Computed values

We ran PBE0 on wurtzite ZnSe (P6$_{3}$mc, #186) and found that its theoretical smallest valence-to-conduction band gap at the same k-point is 3.098 eV. When ZnSe (P63mc) is measured, the band gap is 2.83 eV (wurtzite, 300 K, direct).
We ran HSE06 hybrid DFT on Cd7Sn (Fm-3m) (on the lattice of Ag7Sn) and found that its theoretical E$_{g}$ is 0.00 eV.